Simulation summary

Calculations on Ca2LaBiO6 (space group R-3) with HSE06 yield an enthalpy of formation of -2.4 eV per atom.
With HSE06, we obtain for the (110) surface of Ti6C3N2 (space group C2/m) (4.3 Å film) a work function Φ of 2.9 eV.
With SG4, we obtain for Ag5Al4 (space group I4/mmm) an average DOS within approximately ±0.4 eV of the Fermi level of 0.344 states/eV per atom.
With r²SCAN, we obtain for Y incorporated on the In sublattice (Y(In)) (6-fold site) in Ni2In3 (space group P-3m1) (doped with 5.56% yttrium) a unit-cell edge length a of 4.421 Å, a unit-cell parameter c of 5.280 Å, a mean dopant–neighbour distance over the 6 closest atoms of 2.723 Å and a relative change in volume per atom of 1.595 %.